r²SCAN-D4//ωB97X-D3(BJ) gives the gas-phase dipolar dissociation e⁻ + Ir(SiH₃)(CO)₃ → Ir(CO)₃⁻ + SiH₃⁺ + e⁻ (remark: not checked against measurements) a 0 K thermochemical threshold energy of 8.57 eV.